We ran optB88-vdW on orthorhombic PbGe$_2$Si$_5$ (Pmm2, No. 25) and found that its volume is 24.1 Å³/atom.
When IrB (P4/nmm) is calculated with PBEsol, the volume is 10.5 Å³/atom.
We ran SOGGA11 on triclinic ruthenium lead phosphide RuPb$_4$P$_4$ (P1, No. 1) and found that its volume is 24.0 Å³/atom.
When tetragonal intermetallic W$_4$CuGa (I422, No. 97) is calculated with r2SCAN, the volume is 14.8 Å³/atom.
We ran r2SCAN+SOC on Nb10SnPb (C2/m) and found that its volume is 18.7 Å³/atom.
We ran HSE06+D3 on orthorhombic CuC$_4$N$_3$ (Ima2, No. 46) and found that its volume is 14.7 Å³/atom.
When Gd2CN2O2 (P-3m1) is calculated with PBEsol, the volume is 14.2 Å³/atom.
When hexagonal ordered Hf$_{1.5}$Zr$_{0.5}$MoN$_3$ (P$\bar{6}$m2, No. 187) is calculated with r2SCAN, the volume is 11.1 Å³/atom.